DFT results

| Formula | Symmetry | System | Method | Result |
|---|---|---|---|---|
| Mg2Au2InGa | P-4m2 | - | DFT-r2SCAN | density 8.22 g/cm³; energy above competing phases 17 meV/atom; cohesive energy 3.02 eV/atom; states at Fermi level 0.38 per eV per atom |
| CaBr2 | Pnma | - | DFT-HSE06 | computed band gap 4.95 eV |
| AgBiSCl2 | Cmcm | - | r2SCAN, averaged at 300 K | mean hole mass 1.13 mₑ |
| Nb2BiH2Te | R3m | - | DFT-PBE | computed band gap 0.00 eV |
| WFeSn | F-43m | - | DFT-r2SCAN | volume 16.6 Å³ per atom |
| SrNH (strontium imide) | R3m | - | r2SCAN+rVV10 | net moment 0.00 μB per atom |
| B2 PdBe | - | - | DFT-PBEsol | resistivity at 300 K of a square wire 8 nm wide 24.2 μΩ cm |
| TaRh3H | Pm-3m | - | DFT-r2SCAN | density 13.56 g/cm³; energy above competing phases 16 meV/atom; states at Fermi level 0.57 per eV per atom |
| MoSeS (molybdenum sulfide selenide) | P63mc | temperature: 300, bands: hse06, carriers: holes, doping: 19 | r2SCAN's bands fitted to HSE06's (with spin-orbit coupling) | band gap of the bands used, in HSE06 with spin-orbit coupling 1.09 eV |
| YMgHg2 | Fm-3m | - | phonons alone in PBEsol, at 300 K, with spin-orbit coupling | phonon-limited resistivity at 300 K, with spin-orbit coupling 12.63 μΩ cm; mean free path of electrons at 300 K, with spin-orbit coupling 11.5 nm |
| SiNF | Pca21 | - | DFT-HSE06 | computed least direct gap 7.49 eV |
| ZrInH | P-6m2 | - | DFT-r2SCAN | energy of formation -0.50 eV per atom |
| BaSrGe6 | P-6m2 | - | DFT-r2SCAN | density 5.51 g/cm³; energy above competing phases 115 meV/atom; cohesive energy 3.72 eV/atom; states at Fermi level 0.34 per eV per atom |
| thenardite-type cadmium orthosilicate | - | - | DFT-r2SCAN | density 6.01 g/cm³; energy above competing phases -13 meV/atom; cohesive energy 4.67 eV/atom |
| LiBi(CO3)2 | Pmc21 | - | DFT-r2SCAN | energy of formation -1.59 eV per atom |
| NiAsP7 | C2/m | - | r2SCAN+rVV10 | volume 18.3 Å³ per atom |
| YGaAl | P-6m2 | - | phonons alone in PBEsol, at 300 K | mean free path of electrons at 300 K 6.9 nm |
| Li2TcSi3 | P63/mmc | - | DFT-r2SCAN | energy of formation -0.22 eV per atom |
| Th2Sb2AsS | P4/nmm | - | r2SCAN+rVV10 | energy of formation -1.41 eV per atom |
| Ti5Ru6Sb3 | R3m | - | DFT-r2SCAN | energy of formation -0.68 eV per atom |
| Cs3Ge3BrCl8 | Cm | - | r2SCAN+rVV10 | net moment 0.00 μB per atom |
| CuBe | Cmcm | - | DFT-r2SCAN | energy above competing phases 52 meV/atom; states at Fermi level 0.23 per eV per atom |
| TiTaZn | I4mm | - | DFT-r2SCAN | density 9.95 g/cm³; energy above competing phases 156 meV/atom; cohesive energy 4.73 eV/atom; states at Fermi level 0.57 per eV per atom |
| Y2Ti3O9 | Pna21 | - | DFT-r2SCAN | volume 12.0 Å³ per atom |